Calculated properties

r2SCAN meta-GGA predicts that a free-standing (110) slab, 1.82 nm thick, of NiAl (nickel monoaluminide) in No. 221 (9 atomic layers thick, top surface covered by an ordered hydrogen overlayer at 8.6 atoms nm⁻²) has a N(E$_{F}$) per atom of the conductor of 0.402 states/(eV atom).
r2SCAN meta-GGA gives a free-standing 1.17 nm thick (001) film of MoSi2 in I4/mmm (9 atomic layers, both faces Si-terminated and cut 1.29 Å above the next Mo layer, with 9.7 Cl atoms/nm² adsorbed in an ordered layer on the top face) a N(E$_{F}$) per atom of the conductor of 0.261 states/(eV atom).
r²SCAN on PBEsol geometries predicts that random substitution of aluminum by titanium in Al$_{2}$Ti in No. 65 (defect-to-lattice-site ratio 6.2:100, corresponding to 9% of the aluminum positions) (remark: run without spin, though such a defect may be magnetic) has an electronic density of states at the Fermi energy, N(E$_{F}$) of 0.59 states/(eV atom).
PBEsol on rescaled r²SCAN geometries predicts that a free-standing (10$\bar{1}$0) slab, 2.35 nm thick, of Ru (ruthenium) in No. 194 (20 atomic layers, Ru termination top and bottom, bulk-truncated d$_{12}$ = 0.78 Å) (remark: functionals differ widely on its moments) has an electronic density of states at the Fermi energy, N(E$_{F}$) of 0.932 states/(eV atom).
PBEsol + non-self-consistent spin-orbit coupling on rescaled r²SCAN geometries predicts that a free-standing (110) slab, 2.95 nm thick, of RuAl (ruthenium aluminide) in No. 221 (number of atomic layers N = 14) (remark: functionals differ widely on its moments) has an electronic density of states at the Fermi energy, N(E$_{F}$) of 0.810 states/(eV atom).
r2SCAN meta-GGA gives a free-standing (111) slab, 3.11 nm thick, of Ir (iridium) in No. 225 (number of atomic layers N = 14) an electronic density of states at the Fermi energy, N(E$_{F}$) of 1.00 states/(eV atom).
PBEsol on rescaled r²SCAN geometries predicts that an unsupported Ø 0.76 nm nanowire with [110] axial orientation, made of Al (aluminum) in No. 225 (periodic cell containing 8 atoms) has an electronic density of states at the Fermi energy, N(E$_{F}$) of 0.654 states/(eV atom).
GGA-PBEsol predicts that random vacancies on the Co sublattice of CoAl (cobalt aluminide) in No. 221 (defect-to-lattice-site ratio 11.8:100, corresponding to 24% of the cobalt positions) has an electronic density of states at the Fermi energy, N(E$_{F}$) of 0.42 states/(eV atom).
PBEsol on rescaled r²SCAN geometries gives a free-standing (111) slab, 3.08 nm thick, of Rh (rhodium) in No. 225 (number of atomic layers N = 14) (remark: functionals differ widely on its moments) an electronic density of states at the Fermi energy, N(E$_{F}$) of 1.36 states/(eV atom).
GGA-PBEsol gives amorphous solid Co$_{20}$Si$_{80}$ (rapidly cooled from the liquid state) (remark: not fully relaxed; a learned potential made the glass) a Fermi-level density of states of 0.34 states/(eV atom).
RPBE on rescaled r²SCAN geometries gives a free-standing (100) slab, 0.66 nm thick, of CoSi (cobalt monosilicide) in No. 198 (12 atomic layers, both surfaces ending in Co/Si, truncated 0.87 Å above the next Co/Si layer, ordered top-side H adsorbate layer, 5.2 × 10¹⁴ atoms/cm²) a N(E$_{F}$) per atom of the conductor of 0.791 states/(eV atom).
r²SCAN on PBEsol geometries predicts that random vacancies on the Co sublattice of CoSi$_{2}$ (cobalt disilicide) in No. 225 (defect-to-lattice-site ratio 2.9:100, corresponding to 9% of the cobalt positions) has an electronic density of states at the Fermi energy, N(E$_{F}$) of 0.29 states/(eV atom).
PBEsol + non-self-consistent spin-orbit coupling on rescaled r²SCAN geometries gives a free-standing (0001) slab, 1.28 nm thick, of WC (tungsten carbide) in No. 187 (9-atomic-layer slab with two W-terminated surfaces) an electronic density of states at the Fermi energy, N(E$_{F}$) of 0.210 states/(eV atom).